Q: What does r2SCAN+rVV10 and r2SCAN give for pyrite-type MgTe<sub>2</sub>?
A: The phonon frequency ω of the mode with the highest Raman intensity is 184 cm⁻¹, the area % of the strongest Raman peak is 44, the Raman efficiency dS/dΩ of the most intense line is 14000 ×10⁻⁹ per cm per sr, the total Raman efficiency S<sub>tot</sub> is 31000 ×10⁻⁹ per cm per sr and the average electronic dielectric constant is 8.76.

Task: estimate the r2SCAN+rVV10 and r2SCAN result for Zr2Se3S (Pmn21).
Answer: phonon frequency ω of the mode with the highest Raman intensity 225 cm⁻¹, area % of the strongest Raman peak 45, Raman efficiency dS/dΩ of the most intense line 5200 ×10⁻⁹ per cm per sr, total Raman efficiency S<sub>tot</sub> 11000 ×10⁻⁹ per cm per sr and average electronic dielectric constant 9.65

Q: What does r2SCAN+rVV10 and r2SCAN give for ordered YAgTe<sub>1.5</sub>Se<sub>0.5</sub> (Cm, no. 8)?
A: The phonon frequency ω of the mode with the highest Raman intensity is 150 cm⁻¹, the area % of the strongest Raman peak is 34, the Raman efficiency dS/dΩ of the most intense line is 1800 ×10⁻⁹ per cm per sr, the total Raman efficiency S<sub>tot</sub> is 5200 ×10⁻⁹ per cm per sr and the average electronic dielectric constant is 9.41.

Q: What does r²SCAN give for BaLa<sub>2</sub>PdO<sub>5</sub> (P4/mbm, no. 127)?
A: The phonon frequency ω of the mode with the highest Raman intensity is 167 cm⁻¹, the area % of the strongest Raman peak is 35, the Raman efficiency dS/dΩ of the most intense line is 220 ×10⁻⁹ per cm per sr, the total Raman efficiency S<sub>tot</sub> is 630 ×10⁻⁹ per cm per sr and the average electronic dielectric constant is 5.24.